Q: What does GW (G0W0 from PBE) give for Li₂CuSb (F-43m)?
A: The calculated smallest direct gap is 1.328 eV.